layered hexagonal (held flat) GaN with Mg on 16.7% of the cation sites and Zr on 16.7% of the cation sites, clamped to the wurtzite phase's (0001) plane at -2% biaxial strain, one quasi-random Ga32Mg8Zr8N48 cell
functional: r2SCAN+rVV10
remark: not checked against measurements
ΔE vs. wurtzite film: 447.4 meV per formula unit